Computed values

wurtzite-type Al0.67Sc0.33N containing 2.08 at.% substitutional phosphorus on an anion basis, stress-free, one quasi-random Al32Sc16PN47 cell
functional: GGA-PBEsol
static permittivity perpendicular to c (at fixed strain): 10.24
static permittivity along c (at fixed strain): 14.47